DFT results

Task: estimate the LAK result for PtSi (Pm-3m) (with the lattice vectors of RuSi).
Answer: density of states within about 0.2 eV of the Fermi level 0.237 states/eV per atom and mean Fermi velocity 11.94 10⁵ m/s

Q: What does DFT-PBEsol give for Ta2CrIr (P4/mmm) (-3.6% biaxial strain in the (001) plane)?
A: The density of states within about 0.2 eV of the Fermi level is 0.641 states/eV per atom, the mean Fermi velocity is 3.578 10⁵ m/s, the energy relative to the unstrained cell is 25.98 meV/atom and the mean in-plane stress, positive in tension is -8.880 GPa.

Task: estimate the DFT-HSE06 result for BaSr3Zn2 (P4mm) (+2% [001] uniaxial strain, lateral dimensions fixed).
Answer: density of states within about 0.2 eV of the Fermi level 0.836 states/eV per atom, energy relative to the unstrained cell 1.437 meV/atom and uniaxial stress, positive in tension 0.589 GPa

Task: estimate the DFT-r2SCAN result for TiIrRhAl6 (P4mm).
Answer: density of states within about 0.2 eV of the Fermi level 0.517 states/eV per atom

Task: estimate the r2SCAN+D3(BJ) result for HfZr2Se3Te3 (P3m1).
Answer: density of states within about 0.2 eV of the Fermi level 0.176 states/eV per atom

Task: estimate the OFR2 result for Ti2O (P42/mnm).
Answer: density of states within about 0.2 eV of the Fermi level 0.635 states/eV per atom

Task: estimate the MS-PBEl result for Sc3Au2Zn (P4/mmm).
Answer: density of states within about 0.2 eV of the Fermi level 0.628 states/eV per atom

Q: What does DFT-HSE06 give for rock-salt InP (Fm-3m) (biaxial ε∥ = -0.5%, (110) plane)?
A: The density of states within about 0.2 eV of the Fermi level is 0.442 states/eV per atom, the mean Fermi velocity is 7.690 10⁵ m/s, the energy relative to the unstrained cell is 0.305 meV/atom and the mean in-plane stress, positive in tension is -0.620 GPa.